{"formula": "a-InZnO (In:Zn = 5:1)", "case": "In atom (neighbours O at 2.07, 2.14, 2.16 and 2.33 Å; H at 1.81 Å; nearest metal Zn at 3.30 Å; 1.81 Å from the defect) at an O vacancy holding two H (charge +2; as one H on metal and a hydroxyl; the missing O was bonded to 3 In; nearest metals In at 1.9 Å, In at 2.2 Å, In at 2.7 Å, In at 3.1 Å and In at 3.3 Å)", "xc": "r²SCAN", "remark": "such values missed their lab check, which had only other elements; a learned potential made the glass", "C_Q (e²qQ/h) of ¹¹⁵In [MHz]": 155, "electric field gradient asymmetry parameter": 0.16}
{"formula": "atomic H adsorbed on Si-terminated IrSi(011) (axes b < a < c) precovered with 12.7 H per nm²", "case": "1.57 nm² cell", "xc": "rev-vdW-DF2", "shortest H-Ir distance (adsorbate H, surface Ir) [angstrom]": 1.60}
{"formula": "pristine β-Ga2O3(010)", "case": "O atom (bonded to C, and to Ga of the surface; O-C 1.17 Å, O-surface Ga 2.17 Å) of intact adsorbed Mo(CO)6, at a coverage of 0.73/nm²", "xc": "r²SCAN+rVV10", "remark": "the surface is metastable, as it has a lower form", "perpendicular height above the outermost heavy atom of the adsorbate-free substrate [angstrom]": 1.6}
{"formula": "SiH3SiH2 adsorbed on Si-terminated CoSi2(111) precovered with 1.3 iPr-amd per nm²", "case": "1.49 nm² cell, iPr-amd: N,N'-diisopropylacetamidinate", "xc": "rev-vdW-DF2", "remark": "this method missed its lab check on clean surfaces; a bond is so stretched that an adsorbate may be little more than its pieces; the clean surface was searched harder than the layer; the clean surface's cell may differ in width", "ΔΔE_ads vs. clean surface (positive = weaker binding) [eV]": 0.53}
{"formula": "gallium nitride (GaN)", "case": "vacancy–O defect pair (V_Ga–O_N), M_tot = 1 μ_B at q = -1, M_tot = 0 μ_B at q = -2", "xc": "DD-r²SCAN + one-dimensional multiphonon theory with HSE06 coupling", "remark": "from an extrapolated curve; other routes probably dominate; such values missed their lab check badly, and real capture can be far faster", "direct MPE hole capture cross section at 300 K (initial charge -2) [cm²]": 1.3e-21}
{"formula": "4H-SiC", "sg": "P63mc", "case": "As on Si's site next to Cl on C's site, on the hexagonal site of C and the hexagonal site of Si, net spin 0 μB at charge 0 and 1 μB at charge -1", "xc": "DD-r²SCAN", "remark": "depends on the cell's size", "(0/-) acceptor level above the valence band [eV]": 3.19, "(0/-) acceptor level below the conduction band [eV]": 0.31}
{"formula": "anatase TiO2(001) hydroxylated to 4.7 terminal OH groups/nm²", "case": "Al atom (in AlCl2; bonded to 2 Cl, and to 2 O of the surface) of the adsorbed product of the step O-H* + AlCl3 → O-AlCl2* + HCl, at a coverage of 0.78/nm²", "xc": "r²SCAN+rVV10", "remark": "the real surface's full reconstruction is left out; the product may have lower forms", "shortest Al–Cl bond [angstrom]": 2.12, "Al-Cl bond length (max) [angstrom]": 2.13, "shortest adsorbate–surface Al–O distance [angstrom]": 1.73, "distance from Al to the farthest surface O atom bonded to it [angstrom]": 1.81, "perpendicular height above the outermost heavy atom of the adsorbate-free substrate [angstrom]": 1.0}
{"formula": "reaction MoH2Cp2* → MoHCp2* + H* on Mo(321) precovered with 10.8 O per nm²", "case": "A = 1.67 nm²", "xc": "harmonic transition-state theory on r²SCAN+rVV10//rev-vdW-DF2", "remark": "the same calculation in rev-vdW-DF2 missed its lab check on clean surfaces' barriers; no saddle, as the path falls straight to the products; may be too fast, as any rise to the separated fragments isn't counted", "log10 γ (reaction probability per gas-phase collision with the surface, no blocking by the layer, 300 °C)": 0.0}